Calculated properties

Crystal  Space group  Case  Method  Remark  Calculated bandgap energy [eV]  experiment
α-bismuth trioxide  -  +1% uniaxial deformation along [100]  GW (G0W0@HSE06)  -  3.4  unstrained Bi2O3 (P21/c): band gap = 2.8 eV (approximate)
Mg4STe3  P3m1  -  HSE06  -  2.7  -
PbHg3Te4  Amm2  -  HSE06  -  0.0  -
Au5Os2Si  Pbam  -  HISS  -  0.0  -
Ba2MnSe4  Fmmm  -3% uniaxial strain along [100], other dimensions held  PBEsol+DMFT  not the ground state  0.0  -
AlAs2GaIn2P2  P2  -  HSE06  -  1.6  -
C22H24S4  P-1  -  TASK  -  2.2  -
AgCo4  I4/m  +3% biaxial strain in the (001) plane  PBEsol+DMFT  -  0.0  -
Ba4O8SbY  Cmmm  -  DD-r²SCANH  -  5.6  -
Cu3S3TaTe  R3m  -  HSE06  -  2.5  -
BaFeO6ScSr  F-43m  -  HSE06  -  1.7  -
Hf2FePtSb2  I-42d  -1.2% biaxial strain in the (001) plane  r2SCAN  -  1.3  -
F8Na2U  I4/mmm  ε_biax = +3.6% in the (001) plane  HSE06  -  4.9  -
Mg2O6PY  R3  -  HSE06  -  6.7  -
Br4GeLa4Si  P2/m  -  B1WC  -  1.0  -
Ba3Mg4Zn2Sb6  P31m  -  M06-SX  -  1.1  -
Al6As4NP  Pm  -  r2SCAN  -  0.3  -
CrNi6Rh  Fmmm  -  PBEsol+DMFT  -  0.0  -
ReO3 (rhenium(VI) oxide)  P6/mmm  -  HSE06  -  0.0  ReO3 (phase not stated): band gap = 0 eV (metallic, no gap)
TaNb10  C2/m  +1.5% biaxial strain in the (001) plane, other dimensions held  PBEsol  -  0.0  -
CrMoN4Ta2  P-6m2  -  PBEsol  -  0.0  -
As6GaIn7P2  Pmm2  ε_biax = -1% in the (001) plane  B3LYP  -  0.9  -
Be3MgSe4  P-43m  -  HSE06  -  3.6  -
O3VZn  C2/c  AFM, alternating (001) planes  SOGGA  -  0.0  -
Cu2O4ScY  P-3m1  -  mBJ  -  2.4  -
MnTaMoIr  F-43m  -  rVV10  -  0.0  -
SiCl2F3I  Cmce  -  r²SCAN+rVV10  -  2.5  -
Al3Ca2Ga5  Amm2  -  HSE12+SOC  -  0.0  -
CdMnS2  R3m  -  r2SCAN  not the ground state  1.1  Mn0.5Cd0.5S (alloy): optical gap = 2.24 eV (powder, direct-gap plot, (αhν)^2, diffuse reflectance Tauc plot)
Al2B2Cu2Ni  Cmmm  -  r2SCAN  -  0.0  -
Al3N4Sc  R3m  ε_biax = -0.75% in the (11-20) plane  HSE06  -  4.2  -
Ba3Mn2O6Sr  C2  -  HSE06  -  0.0  -